Calculated properties

Within DFT-PBEsol, rhombohedral ordered Hf0.5Ti0.5O2 (space group R-3m) is found to have a calculated band gap of 1.53 eV. In experiments on Hf0.5Ti0.5O2 (orthorhombic, Pbcn), the optical gap is 3.42 eV (film, annealed, indirect allowed transition, XPS Hf:Ti 0.38:0.62, optical absorption). Hf2ZrNiSi4 (space group Pm) (+2% uniaxial strain along [010]) was studied in DFT-r2SCAN, where its calculated band gap equals 0.00 eV.